Calculated properties

| Formula | Symmetry | Method | Remark | Enthalpy of formation [eV atom⁻¹] |
|---|---|---|---|---|
| tetragonal InCu2Zr5 | I4/mmm | GGA-PBEsol | - | -0.20 |
| tetragonal GaNi2Fe | P4/mmm | DFT-LDA | - | -0.21 |
| orthorhombic Hf2Te | Cmcm | r2SCAN meta-GGA | doubtful: it includes the strain energy of another functional's geometry | -0.34 |
| tetragonal Rh2ScLaTe2 | P-4m2 | HSE06 hybrid DFT | doubtful: it includes the strain energy of another functional's geometry | -1.36 |
| tetragonal In5NiY | P4/mmm | PET-OMat-S (machine-learned potential) | - | -0.31 |
| tetragonal TaK3Se4 | I-42m | GGA-PBEsol | - | -0.98 |
| monoclinic MoSr3S6 | C2/m | OFR2 | doubtful: it includes the strain energy of another functional's geometry | -1.39 |
| hexagonal PdCaSb | P63/mmc | PET-OMat-S (machine-learned potential) | - | -0.86 |
| orthorhombic Ge3Pb5 | Fmm2 | vdW-DF3-opt1 | doubtful: it includes the strain energy of another functional's geometry | 0.30 |
| orthorhombic Mg5Eu | Cmmm | r2SCAN meta-GGA | not the ground state | -0.02 |
| tetragonal WZr3Ta4 | P4/mmm | GGA-PBEsol | - | 0.13 |
| monoclinic ordered Mg0.5Cd0.5Te0.25Se0.75 | Pm | GGA-PBEsol | - | -0.81 |